We ran r²SCAN+D3(BJ) on trigonal ordered GaSe<sub>0.75</sub>S<sub>0.25</sub> (P3m1) and found that its lattice constant a is 3.710 Å and its lattice constant c is 15.92 Å.